DFT results

Task: estimate the r²SCAN with hybrid band edges result for amorphous Ga2Zr2O7 on 4H-SiC (remark: a learned potential made the glass).
Answer: hole barrier 2.279 eV

Task: estimate the dielectric-dependent PBE0 result for an a-MgO0.73N0.18 gate dielectric on GaN (remark: a learned potential made the glass).
Answer: calculated insulator gap 3.819 eV

Task: estimate the r²SCAN+rVV10 result for YF3(010) on a cubic TaN(100) substrate (remark: this method missed its lab check).
Answer: static permittivity of the film's bulk crystal along the normal 8.93 and electronic permittivity of the film's bulk crystal along the normal 2.59

Q: What does r²SCAN+rVV10 give for Tl(0001) on SrMoO4(001) (scheelite structure)?
A: The spacing is 2.80 Å.

Q: What does DFT-HSE06 give for N in place of Ge at the interface of GaAs on Ge(110) (1.46×10¹⁴ per cm²)?
A: The segregation energy (from the interior of Ge) is -0.33 eV.

Q: What does r²SCAN with HSE06 band edges give for a Mg3La/c-BN(110) Schottky contact (remark: this method failed its lab check)?
A: The electron barrier is 2.27 eV and the hole barrier is 3.51 eV.

Q: What does r²SCAN+rVV10 with HSE06 band edges give for NiO(100) on a SrSnO3(010) substrate?
A: The valence offset (film less substrate) is 1.06 eV and the conduction offset (film less substrate) is 2.11 eV.

Task: estimate the a dielectric-dependent hybrid with spin–orbit coupling result for the β-AlGaO3/β-(Al0.625Ga0.375)2O3 heterojunction grown on β-AlGaO3(−201).
Answer: electron barrier from the first layer into the second 0.213 eV, calculated first layer's gap 6.335 eV and calculated second layer's gap 6.646 eV

Q: What does r²SCAN+rVV10 give for HfO2(011) [Pbca] on an Ag(111) substrate (remark: this method missed its lab check)?
A: The static permittivity of the film along the normal is 20.0.

Q: What does r²SCAN+rVV10 give for ZnO(10-10) on a CaWO4(101) substrate?
A: The work of separation is 1.06 J/m², the shortest distance across is 1.98 Å and the interface dipole is 1.32 eV.

Q: What does r²SCAN+rVV10 give for ZrSi(001) on a Ca2Si(001) substrate (remark: this method failed a lab check: work of separation)?
A: The work of separation is 1.44 J/m².

Q: What does DFT-HSE06 give for Bi in place of Ge or Si at the interface of Ge on Si0.25Ge0.75(001) (1.59×10¹⁴ per cm²) (remark: the alloy is an ordered stand-in)?
A: The segregation energy (from the interior of Si0.25Ge0.75) is 0.00 eV, the segregation energy (from the interior of Ge) is -0.01 eV and the partition energy (inside Ge less inside Si0.25Ge0.75) is 0.01 eV.

Task: estimate the r²SCAN+rVV10 result for Zn(0001) on an InGaSb2(100) [zincblende (110)] substrate (remark: this method failed a lab check: work of separation).
Answer: work of separation 0.68 J/m²

Task: estimate the r²SCAN+rVV10 result for TiO2(101) [I4_1/amd] on a RuO2(100) substrate (remark: this method missed its lab check).
Answer: electronic permittivity of the film along the normal 5.90

Q: What does HSE06 with spin–orbit coupling give for the InAlAs (93.75% In)/GaAsSb (75% Sb) heterojunction grown on GaSb(001)?
A: The electron barrier from the first layer into the second is 0.498 eV, the hole barrier from the first layer into the second is -0.532 eV, the calculated first layer's gap is 0.359 eV and the calculated second layer's gap is 0.325 eV.

Q: What does a dielectric-dependent hybrid with spin–orbit coupling give for the PbTiO3/LaAl0.25Lu0.75O3 heterojunction grown on KTaO3(001) (remark: this method failed a lab check: barrier for electrons)?
A: The electron barrier from the first layer into the second is 3.641 eV.